According to PBEsol, N at the B position (NB) (site 3 of 3) in ω-WB2 (4.17% N doping) has a density of states N(E) averaged over approximately EF ± 0.4 eV of 0.383 states/eV per atom.